Computed values

Formula; Space group; System; Theory; Result
MnNaCs2F6; I4/mmm; for T = 300 K; r2SCAN+U; "Λ_median of heat-carrying phonons 18 nm; median phonon group velocity (heat-carrying modes) 2.2 km s⁻¹; median relaxation time of heat-carrying phonons 7.7 ps"
TiOBr; Pmmn; at 600 K; r2SCAN+U+rVV10; "v_median of heat carriers along the axis of smallest κ 1.6 km s⁻¹; median τ_ph (heat carriers, lowest-κ direction) 27 ps"
Zn2SrO3; Immm; -; r²SCAN; "dE_g/dT at 300 K -0.42 meV/K; energy gap shift due to zero-point motion -350 meV; total bandgap shift (zero-point + thermal) at 300 K -404 meV; ΔE_g (0 K → 300 K) -54 meV; Tr(ε_∞)/3 4.10"
3R-WS2; -; holes; HSE06+SOC; "maximum power factor divided by relaxation time at 300 K with a Seebeck coefficient magnitude of at least 100 μV/K 3.3 ×10¹⁰ W/(m K² s); maximum power factor divided by relaxation time at 600 K with a Seebeck coefficient magnitude of at least 100 μV/K 9.4 ×10¹⁰ W/(m K² s); maximum power factor divided by relaxation time at 900 K with a Seebeck coefficient magnitude of at least 100 μV/K 26 ×10¹⁰ W/(m K² s)"